formula, case, theory, remark, result
(001)-stacked superlattice of perovskite-structured BaTiO3 and BaZrO3, "alternating 1 and 1 cation layers, stress-free, SG Pmc2₁ (No. 26), pseudocubic a ≤ b", DFT (LDA), not checked against measurements, polar displacement parallel to a averaged over titanium sites 0.153 angstrom; average Ti polar off-centering along b 0.153 angstrom; mean polar off-centring of titanium along the c axis 0.000 angstrom
zinc oxide, "Cu_Zn-S_O, charge +1, spin 1, about Cs symmetry, nucleus: Zn with 3 O at 1.94 to 1.95 Å and 1 S at 2.29 Å, 3.72 Å from the atom with the most spin, mean of 2 alike", DD-PBE0 on HSE06 geometries, the isotropic part lacks core polarization, isotropic part of the zinc-67 hyperfine coupling -3.23 MHz; b(⁶⁷Zn) (hyperfine convention A∥ = a + 2b) -0.53 MHz